Simulation summary

Crystal & Symmetry & System & Functional & Result \\
\hline
SrLa2H8 & I4/mmm & - & HSE06 hybrid DFT & calculated E_gap 1.0 eV \\
LaZnGa & P63mc & - & DFT (PBE) & G 40.4 GPa; E-modulus 99 GPa \\
thallium(I) orthovanadate & Imm2 & - & r2SCAN meta-GGA & volumetric mass density 7.68 g/cm³; energy above the lowest-energy combination of other phases -35 meV atom⁻¹; cohesive energy 4.45 eV atom⁻¹ \\
barium magnesium osmium oxide (Ba2MgOsO6) & Fm-3m & - & r2SCAN meta-GGA & volumetric mass density 7.38 g/cm³; cohesive energy 5.56 eV atom⁻¹; total density of states (TDOS) at E_F 0.47 per eV per atom \\
lanthanum iridium silicide (La2Ir3Si) & R-3m & - & DFT (PBE) & volumetric mass density 12.91 g/cm³; energy above the lowest-energy combination of other phases 78 meV atom⁻¹; cohesive energy 6.64 eV atom⁻¹; total density of states (TDOS) at E_F 0.59 per eV per atom \\
silver manganese oxide (Ag3Mn2O8) & C2/m & - & r2SCAN meta-GGA & volumetric mass density 5.59 g/cm³; energy above the lowest-energy combination of other phases 83 meV atom⁻¹; cohesive energy 3.82 eV atom⁻¹; total density of states (TDOS) at E_F 0.28 per eV per atom \\
Co8H & Cmmm & - & r2SCAN meta-GGA & volumetric mass density 8.81 g/cm³; cohesive energy 4.42 eV atom⁻¹; total density of states (TDOS) at E_F 0.621 per eV per atom \\
manganese iron arsenide (MnFe3As4) & Pm & - & r2SCAN meta-GGA & formation energy per atom -0.2 eV atom⁻¹ \\
Zn2NI & Pnma & - & DFT (PBE) & volumetric mass density 5.53 g/cm³; energy above the lowest-energy combination of other phases 11 meV atom⁻¹; cohesive energy 2.42 eV atom⁻¹ \\
Eu3HSCl5 & Cm & - & r2SCAN+rVV10 & atomic volume 25 Å^3/atom \\
sodium tetrachlorozincate & Pnma & - & r2SCAN+rVV10 & atomic volume 24 Å^3/atom \\
V4Sb2H & I4/mmm & double counting: fixed, kelvin: 600 & PBEsol+DMFT at 600 K with a fixed double counting & DMFT magnetic-ion character of the band-edge states (lesser of the two edge values, 0 if there is no gap or a broad band defines it) 0.0 % \\
beryllium carbonate & R3 & - & r2SCAN0 & magnetization M 0.0 Bohr magnetons per atom \\
nickel cobalt actinium oxide (NiCoAc2O6) & R-3 & - & r2SCAN+U & E_AFM − E_FM at the same geometry 72.8 meV per magnetic atom; change in E_AFM − E_FM per 1% volume expansion -0.47 meV per magnetic atom; volume change on going from antiparallel to parallel spin order -0.08 %; ratio of magnetic moment magnitudes, parallel to antiparallel spin order 1.07 \\
Mn-Ir-Ga compound MnIr2Ga4 & R-3m & - & r2SCAN meta-GGA & volumetric mass density 11.25 g/cm³; energy above the lowest-energy combination of other phases -43 meV atom⁻¹; cohesive energy 4.62 eV atom⁻¹; total density of states (TDOS) at E_F 0.25 per eV per atom \\
rubidium lithium copper sulfide (RbLiCu2S3) & P42/mmc & - & r2SCAN meta-GGA & volumetric mass density 3.76 g/cm³; energy above the lowest-energy combination of other phases 68 meV atom⁻¹; cohesive energy 3.48 eV atom⁻¹; total density of states (TDOS) at E_F 0.61 per eV per atom \\